defective SrTiO$_{3}$ in the perovskite structure with 1 O vacancy and 1 Ti-site Sr per 8 f.u., most stable configuration found, fully relaxed cell, P1 symmetry by r²SCAN+rVV10 (remark: not checked against measurements) → mean bond distance around Sr 2.648 Å, minimum bond length around Sr 2.258 Å, ECN of Sr 8.9, maximum displacement of strontium atoms from their ideal sites 0.53 Å, mean bond distance around Ti 1.925 Å, minimum bond length around Ti 1.730 Å
perovskite cell of 8 SrHfO$_{3}$ units with co-substitution of 1 Hf by Y and 1 O by F, most stable configuration found, fully relaxed cell, P1 symmetry by r²SCAN+rVV10 (remark: not checked against measurements) → mean bond distance around Sr 2.667 Å, minimum bond length around Sr 2.454 Å, ECN of Sr 7.7, maximum displacement of strontium atoms from their ideal sites 0.21 Å, mean bond distance around Hf 2.081 Å, minimum bond length around Hf 1.947 Å